{"formula": "A15 Nb3Os(210) surface", "xc": "PBEsol", "work function [eV]": 4.2}
{"formula": "CrO2(101) surface", "sg": "Pnma", "xc": "r²SCAN", "work function [eV]": 6.4}
{"formula": "Zr4SiN2(023) surface", "sg": "Cmcm", "xc": "r²SCAN", "work function [eV]": 3.4}
{"formula": "Zr2Al(211) surface", "sg": "I4/mcm", "xc": "r²SCAN", "work function [eV]": 4.0}
{"formula": "Si2Te(010) surface", "sg": "Cmcm", "xc": "r2SCAN+rVV10", "work function [eV]": 4.1}
{"formula": "Nb3Mo", "sg": "Fm-3m", "case": "(210) surface", "xc": "r²SCAN", "work function [eV]": 4.0}
{"formula": "KYbSe2(10-14) surface", "sg": "R-3m", "xc": "r2SCAN+rVV10", "work function [eV]": 4.9}
{"formula": "Ca2Pt3Sn5", "sg": "Pnma", "case": "(102) surface", "xc": "r²SCAN", "work function [eV]": 3.6}